DFT results

| compound | symmetry | system | method | remark | result |
|---|---|---|---|---|---|
| FeCuGa2 | P4/mmm | +2.4% uniaxial strain along [001], other dimensions held | LDA | doubtful: it relaxed to a cell whose proportions differ from the given one's by over 8% | mL (most magnetic element) 0.053 μ_B; strain energy per atom 3.959 meV per atom; uniaxial stress (+ tensile, − compressive) 2.647 GPa |
| CuAgGa4As2Te4 | C222 | at 4 GPa | HSE06 | - | computed bandgap 1.01 eV |
| HoGa2 | Fd-3m | on the lattice of HoAl2 | PBEsol+SOC | - | magnetization M 1.16 μ_B/atom |
| tetragonal cesium copper tribromide | I4/mmm | ε_[001] = +1.6%, uniaxial | PBEsol | - | strain energy per atom 0.490 meV per atom; uniaxial stress (+ tensile, − compressive) 0.383 GPa |